Calculated properties

crystal & space group & system & method & remark & result \\
\hline
Pt$_3$Ru$_4$ & I4/mmm, tetragonal & - & r2SCAN+D3(BJ)-ATM+SOC & - & density of states N(E) averaged over approximately E$_F$ ± 0.2 eV 0.829 states/eV per atom \\
(001)-oriented BiZr$_8$ surface & I4/mmm, tetragonal & 6.3 Å film & r2SCAN+SOC & - & density of states N(E) averaged over approximately E$_F$ ± 0.2 eV 1.204 states/eV per atom \\
(100)-oriented Zn$_7$Cu$_2$La$_3$ surface & C2/m, monoclinic & 8.8 Å film & r2SCAN & - & density of states N(E) averaged over approximately E$_F$ ± 0.2 eV 0.689 states/eV per atom \\
Ca3Ga2Ge4 & C2/m & (010) surface, 8.2 Å film & r2SCAN & doubtful: the cells may differ in a second way, such as a distortion that only some of them made, so their differences needn't come from the stated change & density of states N(E) averaged over approximately E$_F$ ± 0.2 eV 0.240 states/eV per atom \\
(10$\bar{1}$0)-oriented GaPd$_2$Ba surface & P6$_3$/mmc, hexagonal & 7.6 Å film & HSEsol & doubtful & density of states N(E) averaged over approximately E$_F$ ± 0.2 eV 0.528 states/eV per atom \\
(110)-oriented Al$_4$InCo$_5$ surface & P4/mmm, tetragonal & 8.0 Å film & PBEsol & - & density of states N(E) averaged over approximately E$_F$ ± 0.2 eV 0.873 states/eV per atom \\
Zr2TaSe5Te & Cm & sheet, 1 layer & rev-vdW-DF2 & - & density of states N(E) averaged over approximately E$_F$ ± 0.2 eV 0.396 states/eV per atom \\
CuIn4 & P4/nbm & (001) surface, 17.3 Å film & PBEsol & - & density of states N(E) averaged over approximately E$_F$ ± 0.2 eV 0.470 states/eV per atom \\
AgPt$_2$ & - & thin (11$\bar{2}$0)-oriented layer, about 12 Å thick ({110} on the underlying cubic axes), with Cu for the outermost Ag & HSE06 & - & density of states N(E) averaged over approximately E$_F$ ± 0.2 eV 0.739 states/eV per atom \\
(110)-oriented CuAgYLa surface & F$\bar{4}$3m, cubic & 5.1 Å film & r2SCAN+SOC & - & density of states N(E) averaged over approximately E$_F$ ± 0.2 eV 1.196 states/eV per atom \\
(110)-oriented Sn$_4$Au surface & I4$_1$/a, tetragonal & 6.6 Å film & PBEsol & - & density of states N(E) averaged over approximately E$_F$ ± 0.2 eV 0.434 states/eV per atom \\
Al$_3$Rh$_2$Nb & - & thin (110)-oriented layer, about 8 Å thick (on the ordered crystal's own axes) & BEEF-vdW & - & density of states N(E) averaged over approximately E$_F$ ± 0.2 eV 0.634 states/eV per atom \\
AuCu3-type YSn3 & Pm-3m & (111) surface, 10.7 Å film & r2SCAN & doubtful & density of states N(E) averaged over approximately E$_F$ ± 0.2 eV 0.631 states/eV per atom \\
(001)-oriented CoFe$_5$Hf$_6$ surface & Immm, orthorhombic & 6.6 Å film & r2SCAN & - & density of states N(E) averaged over approximately E$_F$ ± 0.2 eV 0.847 states/eV per atom; spin polarization ratio near the Fermi energy -42.01 %; largest single-site spin moment (m$_{max}$) 2.304 Bohr magnetons \\
(010)-oriented Hf$_5$C$_4$N surface & Immm, orthorhombic & 9.2 Å film & PBEsol & - & density of states N(E) averaged over approximately E$_F$ ± 0.2 eV 0.223 states/eV per atom \\
(100)-oriented Zn$_5$Ag$_4$ surface & I4/mmm, tetragonal & 4.1 Å film & LDA & - & density of states N(E) averaged over approximately E$_F$ ± 0.2 eV 0.413 states/eV per atom \\